Computed values

Calculations on Cl substituting for S in Hf4SeS [P-6m2] (1 in 4) with r²SCAN+SOC (remark: doubtful: it includes the strain energy of another functional's geometry) yield an energy of substitution of 1.93 eV.

With DFT (r2SCAN), we obtain for Rb_Ba in Ba₃W₂O₉ [R3̄c] (1 in 6) an energy of substitution of 4.80 eV.

Calculations on Ir substituting for Ag in Ag2CO3 [P21/m] (1 in 12) with DFT (r2SCAN) yield an energy of substitution of 2.71 eV.

With DFT (r2SCAN), we obtain for Br_O in Zr₃O [P6₃22] (1 in 6) an energy of substitution of 5.96 eV.

Calculations on Hf_Sc in ScCu₆Si₂ [P4/mmm] (1 in 4) with DFT (r2SCAN) yield an energy of substitution of 0.40 eV.

Calculations on Mg_Au (site 3 of 3) in Ba₂AgAu₄Sb₃ [C222] (1 in 12) with DFT (r2SCAN) yield an energy of substitution of 0.40 eV.

With MACE-MPA-0 (machine-learned potential), we obtain for Al_Sn (site 1 of 3) in Ba₂Ir₃AgSn₄ [C222] (1 in 12) an energy of substitution of -0.25 eV.

Calculations on Cr_Al in zincblende AlSb (1 in 16) with DFT-PBEsol (remark: doubtful) yield an energy of substitution of 2.17 eV.

Calculations on Cu_Mn in theta-MnN (1 in 16) with DFT (r2SCAN) yield an energy of substitution of 2.47 eV.

Calculations on Eu substituting for Sr in Ba3SrPt [R-3m] (1 in 7) with SevenNet-l3i5 (machine-learned potential) yield an energy of substitution of -0.01 eV.

Calculations on I_Br in Fr₂ScTlBr₆ [Fm3̄m] (1 in 24) with hybrid DFT (HSE06) yield an energy of substitution of 0.61 eV.

Calculations on Ag substituting for Nb in InNbO4 [P2/c] (1 in 4) with r²SCAN+rVV10 (remark: doubtful: it includes the strain energy of another functional's geometry) yield an energy of substitution of 12.61 eV.